Simulation summary

Q: What does DFT (PBE) give for Ti4TaNbMoAl9 (Pmmm) (remark: doubtful: it includes the strain energy of another functional's geometry)?
A: The energy of mixing ΔE_mix (reference states: Ti4TaNb2Al9 and Ti4TaMo2Al9, both in space group Pmmm) is -9.977 meV atom⁻¹.